Computed values

At the LAK level, MnNiP (Pnma) shows a DOS within ~0.4 eV of E_F of 0.554 states/eV per atom, a near-E_F spin polarization of -21.37 % and a highest spin moment of any atom of 2.953 Bohr magnetons.

At the DFT (r2SCAN) level, Ga2AlN2P (P3m1) ((0001)-plane biaxial strain: +0.75%) shows a DOS within ~0.4 eV of E_F of 0.047 states/eV per atom, a strain energy of 1.412 meV/atom and an avg. in-plane stress (+ = tension) of 2.135 GPa.

According to DFT (PBEsol), NbW2MoSe8 (Pmm2) ((010)-plane biaxial strain: -2.25%) (remark: doubtful) has a DOS within ~0.4 eV of E_F of 0.287 states/eV per atom.

At the DFT (r2SCAN) level, Ti3B2Si (P63/mmc) shows a DOS within ~0.4 eV of E_F of 0.526 states/eV per atom.